Calculated properties

LAK on r2SCAN geometries predicts that an O atom (bonded to 3 Ga; 2.80 Å from the defect) at an O vacancy with two H 4.2 and 7.2 Å away (charge +2; as one H on metal and a hydroxyl; the missing O was bonded to 3 Ga; the metals nearest to the vacant site are Ga at 1.9 Å, Ga at 2.2 Å, Ga at 2.3 Å, Ga at 3.0 Å and Ga at 3.0 Å) in a-InGaO (In:Ga = 1:5) (remark: such values missed their lab check; a learned potential made the glass) has a NQCC C_Q for ¹⁷O of 4.71 MHz.
DFT-HSE06 predicts that N on O's site next to Si on Y's site in cubic Y2O3 (Ia-3) (charge +3, spin 1/2, on the Y site with 6 O at a mean 2.28 Å, about C1 symmetry, nucleus: Y with 6 O at 2.18 to 2.47 Å, 3.37 Å from the atom with the most spin) has a Voronoi atomic spin population ρ of 0.006 electrons, a s-projected spin magnetization within the atom's PAW sphere of 0.001 electrons, a p-orbital spin population in the atom's PAW sphere of 0.004 electrons, an atomic d spin population ρd (PAW sphere) of 0.005 electrons and a f-orbital spin population in the atom's PAW sphere of 0.001 electrons.
rev-vdW-DF2 predicts that an ordered monolayer of the thiol C10H5F17S (R-SH → RS* + ½ H2, R = 1H,1H,2H,2H-perfluorodecyl) on clean β-Mo₂N-structure W₂N(001), tetragonal phase (3.64 molecules per nm², 2 per cell) (remark: this kind of calculation missed its lab check) has a monolayer thickness (top atom of the uncoated surface to top atom of the molecules, excluding H) of 13.9 angstrom.
rev-vdW-DF2 gives the band of the C-H stretch of CH3 bonded to three Mo (the 2nd highest in wavenumber of 3 such; one mode per cell) at the reacting site after the step InMe3 → InMe2* + Me* on clean Mo(110) surface (1.1 nm² cell) (remark: such values missed their lab check in r2SCAN+rVV10; the product may have lower forms) a harmonic wavenumber of 2679 cm-1.
binary-encounter-Bethe (BEB) theory on G0W0 levels//ωB97X-D3(BJ) gives gaseous ZnMe2(PMe3) (name: dimethyl(trimethylphosphine)zinc) (remark: not checked against measurements) a total EI cross section (10 eV) of 0.530 Å², a total EI cross section (12 eV) of 1.29 Å², a total EI cross section (15 eV) of 3.65 Å², a total EI cross section (20 eV) of 8.59 Å², a total EI cross section (30 eV) of 15.7 Å² and a total EI cross section (50 eV) of 21.4 Å².
DFT-HSE06 predicts that an Ag-on-Ga substitution in beta-Ga₂O₃ (charge 0, spin 1, on the Ga site with 6 O at a mean 2.00 Å, about Cs symmetry, nucleus: Ga with 6 O at 1.93 to 2.06 Å, 3.08 Å from the atom with the most spin, mean of 2 alike) (remark: the isotropic part lacks core polarization) has a ⁶⁹Ga isotropic hyperfine coupling of -20.1 MHz and a Ga-69 dipolar hyperfine constant A_dip (A∥ = A_iso + 2A_dip) of 0.30 MHz.
harmonic transition-state theory on rev-vdW-DF2 predicts that the reaction MeCpH* → (MeCp)* + H* on Si-terminated ZrSi2(021) (axes c < a < b) (MeCpH: 1-methylcyclopentadiene) (remark: this method missed its lab check on barriers) has a log10(kf/s⁻¹) at 200 °C of 7.2, a log10(kf/s⁻¹) at 300 °C of 8.4, a log10(kf/s⁻¹) at 400 °C of 9.3, a 300 °C reverse rate constant per site at unit coverages, log10(k/s⁻¹) of 5.3 and a log10 of the reactive sticking probability at 300 °C of 0.0.
DFT-HSE06 predicts that interstitial H paired with a Si-on-Hf substitution in ferroelectric orthorhombic HfO₂ (charge 0, spin 1/2, about C1 symmetry, nucleus: O with 3 Hf at 2.06 to 2.13 Å, 2.78 Å from the atom with the most spin) (remark: this charge is never the stable one; the electron may be partly the host's own) has a p-orbital spin population in the atom's PAW sphere of 0.017 electrons.
r2SCAN on HSE06 geometries gives an Y-on-Zr substitution paired with a Ti-on-Zr substitution in monoclinic ZrO₂ (P2₁/c) (charge 0, spin 1/2, about C1 symmetry, nucleus: O with 3 Zr at 2.18 to 2.22 Å and 1 O at 2.33 Å, with the most spin) (remark: a lower, rearranged state exists) an electric quadrupole interaction constant eQV_zz/h of O-17 of -10.3 MHz and a Voronoi atomic spin population ρ of 0.647 electrons.
r2SCAN-D4/SMD//B3LYP-D4 predicts that the aqueous cleavage of the Si-Si bond of Si(OH)₂-Si on an edge of a ten-atom silicon cage capped with H, as on a (100) face (a cluster model of silicon), by HF₂⁻ with NH₄⁺ (3 further explicit waters, etchant at 1 mol/L, its parts already together, associative path) (remark: this method missed its lab check) has a ΔGRC relative to isolated reactants (T = 25 °C) of 5.2 kJ/mol, a relative Gibbs energy of TS1 (Si-F formation, 25 °C, separated reactants taken as zero) of 48.4 kJ/mol, a G_rel of the 1st intermediate (adduct, T = 25 °C, referenced to separated reactants) of 40.2 kJ/mol, a Gibbs free energy ΔG at 25 °C of the second transition state, in which the Si–Si bond breaks, referenced to infinitely separated reactants of 39.1 kJ/mol, a free energy of intermediate 2, with the bond cleaved and a new group on the centre, relative to the isolated reactants at 25 °C of 19.7 kJ/mol and a G(TS3, 3 H transfers) − ΣG(isolated reactants) at 25 °C of 18.3 kJ/mol.
HISS predicts that an O-site vacancy paired with a Ge-on-Si substitution in α-quartz SiO₂ (P3₂21) (net spin 0 μB at charge 0 and 1 μB at charge -1) (remark: the same atoms are lower as another defect; this method missed its lab check) has a (−/0) charge transition level above the VBM of 7.83 eV and a (−/0) charge transition level below the CBM of 1.14 eV.
optB88-vdW//rev-vdW-DF2 predicts that the reaction SiH2I2* → SiH2I* + I* on Si-terminated PtSi(011) (axes b < a < c) precovered with 6.3 I per nm² (1.58 nm² cell) (remark: the same calculation in rev-vdW-DF2 missed its lab check on clean surfaces' barriers; the surface itself rearranges; the barrier may be too high, as the path starts above the reactants' lowest state; the layer rearranges into a higher form than its reference, and a lower one may exist) has a barrier height from the adsorbed reactant to the transition state of 1.73 eV and a transition-state energy relative to the separately adsorbed products of 0.75 eV.
HISS predicts that O on C's site next to a vacancy of C in 4H-SiC (P63mc) (on the hexagonal site of C and the quasi-cubic site of C, net spin 0 μB at charge 0 and 1 μB at charge -1, in a metastable form at charge 0) has a configuration coordinate displacement ΔQ for the 0/-1 transition of 1.04 amu^½ Å and a maximum atomic displacement between charge states 0 and -1 of 0.09 angstrom.
transition-state theory on RPBE with r2SCAN+rVV10's prefactor gives a single Co adatom on Cu(110) under 1.5% of biaxial compression (remark: not checked against measurements) a jump rate per path in the next-easiest direction after the easiest at 25 °C of 1.3e-09 s⁻¹, a jump rate per path in the next-easiest direction after the easiest at 100 °C of 2.8e-05 s⁻¹, a jump rate per path in the next-easiest direction after the easiest at 250 °C of 2.4 s⁻¹ and a jump rate per path in the next-easiest direction after the easiest at 400 °C of 1300 s⁻¹.
DFT-r2SCAN predicts that an O atom (bonded to 1 Ga and 3 Zn; 3.49 Å from the defect) at interstitial H (charge -1; as a hydroxyl; nearest metals Zn at 2.5 Å, Ga at 2.5 Å, Zn at 2.5 Å, Ga at 2.7 Å and Zn at 3.0 Å) in non-crystalline In–Ga–Zn oxide with [In]:[Ga]:[Zn] = 1:3:6 (remark: such values missed their lab check; a learned potential made the glass; metals trap two of the electrons, and in HSE06 such forms are almost never as stable as charge +1; includes a lasting rearrangement of the glass) has a NQCC C_Q for ¹⁷O of 3.50 MHz and an EFG asymmetry parameter η of 0.65.
ωB97M-V/SMD//B3LYP-D4 with 12 explicit outer waters and a learned potential's vibrations predicts that the aqueous conversion of [Bi(C6H5O2)(H2O)7]²⁺ (dodecahedral, singlet, ligand bound by 1 phenolic O, protonated at phenolic O) to [Bi(C6H5O2)(H2O)6]²⁺ (pentagonal bipyramidal, singlet, ligand bound by 1 phenolic O, protonated at phenolic O) (balanced by liquid water; ligand, in any protonation state: catecholate) (remark: not checked against measurements; unsure by about 10 kJ/mol) has a standard Gibbs energy change at 25 °C of 29.0 kJ/mol.
DFT-r2SCAN gives an O atom (bonded to 1 In, 1 Ga and 1 Zn; 2.92 Å from the defect) at an O vacancy holding two H (charge +2; as one H on metal and a hydroxyl; the missing O was bonded to 2 Ga and 1 Zn; nearest metals Ga at 1.7 Å, Zn at 2.1 Å, Ga at 2.9 Å, Ga at 3.1 Å and Zn at 3.3 Å) in non-crystalline In–Ga–Zn oxide with [In]:[Ga]:[Zn] = 1:2:1 (remark: such values missed their lab check; a learned potential made the glass; includes a lasting rearrangement of the glass) a NQCC C_Q for ¹⁷O of 5.36 MHz and an EFG asymmetry parameter η of 0.42.
DFT-r2SCAN predicts that a S-on-N substitution paired with a Mg-on-Ga substitution in wurtzite GaN (charge 0, atom: Ga with 3 N at 1.91 to 1.92 Å and 1 S at 2.23 Å, 2.2 Å from the defect) has a Ga Bader charge q (ground state) of 1.55 e and a shift in the QTAIM atomic charge of Ga from its value in the defect-free crystal of -0.06 e.
r2SCAN+rVV10 with PBEsol's Born charges and ε∞ predicts that the perovskite phase of KNbO₃ ((110) film at -2% biaxial strain, space group Amm2, pseudocubic axes a ≤ b, single domain at 0 K and fixed strain) (remark: this method missed its lab check; the cell is polar, so this may be a frozen ferroelectric's response; r2SCAN+rVV10 missed a lab check of how strain shifts anatase's soft mode) has an out-of-plane ΔP at 1 MV/cm (softer polarity) of 2.39 μC cm⁻² and a stored energy density U (E = 1 MV/cm, out of plane, softer polarity) of 1.22 J/cm³.
rev-vdW-DF2 gives an ordered monolayer of the phosphonic acid C12H24F3O3P (R-PO(OH)2 → RPO3H* + H*, R = 12,12,12-trifluorododecyl, H* on a surface anion) on clean anatase TiO₂(101) surface (remark: this kind of calculation missed its lab check; at one density or more, protons moved, so the layer isn't quite the equation's product) a packing density with the lowest energy per molecule among 2.58, 3.45 and 3.88 of 2.58 molecules/nm².
rev-vdW-DF2//r2SCAN+rVV10 gives initially unpassivated aluminum (100) surface with iodine adsorbed to an areal density of 3.1 atoms/nm² (1.27 nm² cell) (remark: a rebuilt layer, which a real surface needn't reach; r2SCAN+rVV10 missed its lab check on level shifts) a φ of 4.92 eV and a work function change upon surface modification of 0.48 eV.
r2SCAN+rVV10 predicts that the band of the Hf-N stretch of N bonded to two C and Hf (mixed with the motion of the slab's own bonds; the lower in wavenumber of 2 such; one mode per cell) at the reacting site after the step N-H* + Hf(NEtMe)4 → N-Hf(NEtMe)3* + HNEtMe on NH₂/H-terminated Si(100)-(2×1) (one of each per dimer, all NH₂ on the same side of the dimer row) (1.2 nm² cell) (remark: not checked against measurements; the product may have lower forms; less sure, as it couples to atoms that were held) has a per-cell infrared absorption intensity for light polarized normal to the surface of 0.0 km/mol.
rev-vdW-DF2 gives the band of the antisymmetric Pt-C stretch of CH3 bonded to Pt (one mode per cell) at the reacting site after the step Pt(MeCp)Me3 → Pt(MeCp)Me2* + Me* on clean Ir(111) surface (1.0 nm² cell) (remark: other bonds also changed, which the equation doesn't show; the product may have lower forms) an average length of the stretching bonds of 2.103 angstrom.
DFT-r2SCAN gives Ag substituting for Al at the Σ5 (310)[001] symmetric tilt grain boundary in θ-CuAl2 (substituting for Al 2.3 Å from the boundary plane, one solute atom per 0.91 nm²) (remark: not checked against measurements) an E_seg relative to a substitutional site in bulk CuAl₂ (negative if bound) of -0.08 eV.